Calculated properties

Within r2SCAN+rVV10, R-3c Ba3W2O9(11-20) on P42/mnm SnO2(101) is found to have a work of separation of 0.953 J/m², a shortest distance across of 2.16 Å and an interface dipole of -2.86 eV.
the fcc Ag(111)/monoclinic Y₂MoO₆(110) interface was studied in r2SCAN+rVV10 (remark: this method failed a lab check: work of separation), where its work of separation equals 0.431 J/m².